Computed values

Hf2CoCuGe2 (P3m1) | r²SCAN | absorptive part of the interband relative permittivity at 0.5 eV: 0.29 | absorptive part of the interband relative permittivity at 0.75 eV: 5.9 | absorptive part of the interband relative permittivity at 1 eV: 31 | absorptive part of the interband relative permittivity at 1.25 eV: 24 | absorptive part of the interband relative permittivity at 1.5 eV: 21 | absorptive part of the interband relative permittivity at 2 eV: 23